compound & space group & system & functional & remark & result \\
\hline
ZrTi₂SeS₅ & Cm & - & r2SCAN+rVV10 & - & average Ti-site bond length (6 nearest neighbors) 2.459 Å \\
In₃HfRh₈ & P3m1 & in the Cd₃HfRh₈ lattice & hybrid DFT (HSE06) & - & theoretical bandgap 0.00 eV \\
Ba2IrCuO6 & I4/m & +1% biaxial strain in the (100) plane & DFT (r2SCAN) & doubtful & magnetic moment 0.28 μB per atom \\
MgBeZn4S6 & Cm & - & G0W0+BSE & - & refractive index at 589 nm including excitonic effects 2.410 \\